When the W-Co compound WCo3 (space group I4/mmm) is calculated with r2SCAN, the wavelength (dip in reflectance) is 550 nm and the reflectance (dip in reflectance) is 57 %.

When GdNaSTe (space group R3m) is calculated with r²SCAN+rVV10, the magnetic moment is 0.0 μB per atom.

When rhenium fluoride (ReF7) (space group P-1) is calculated with r²SCAN+rVV10, the formation energy is -2.3 eV per atom.

When the La-Pd-Al compound La3Pd6Al2 (space group Im-3m) is calculated with r2SCAN, the nearest neighbours (Pd–Al) is 2.63 Å and the nearest neighbours (La–Pd) is 3.10 Å.